First-principles data

α-cristobalite SiO2(101) with 4.9 single silanols per nm², band of the Si-O stretch of OH bonded to Si (mixed with the motion of the slab's own bonds; the higher in wavenumber of 2 such; one mode per cell) at the reacting site before the step Al-O-H* + HfCl4 → Al-O-HfCl3* + HCl (earlier: AlMe3 monomer binds at O-H and loses Me as CH4, then H2O replaces the grafted group's Me with OH, releasing CH4 (twice)), 1.6 nm² cell; rev-vdW-DF2 (remark: not checked against measurements); IR intensity per cell with the field normal to the surface 21 km/mol